Simulation summary

We ran r2SCAN+rVV10 on an N atom (in C7H12HfNO; bonded to 2 C and Hf) of the adsorbed product of the step O-Hf(C5H5)(NMe2)2* + H2O → O-Hf(C5H5)(NMe2)(OH)* + HNMe2 (earlier: HfCp(NMe2)3 binds at O-H and loses NMe2 as HNMe2) on α-cristobalite SiO2 (101) with silanol number α_OH = 4.9 nm⁻² (single silanols) (coverage 0.61 per nm²) (remark: the product may have lower forms) and found that its length of the shortest nitrogen–carbon bond is 1.45 Å, its longest N-C bond distance is 1.46 Å, its bond distance R(N–Hf) is 2.04 Å and its perpendicular height above the outermost heavy atom of the adsorbate-free substrate is 2.4 Å.